DFT results

compound & space group & system & functional & remark & density of states within about 0.2 eV of the Fermi level [states/eV per atom] \\
\hline
Ca$_2$Au$_2$Cu & Immm & (100)-oriented surface, slab thickness = 4.2 Å & r2SCAN meta-GGA & doubtful & 0.409 \\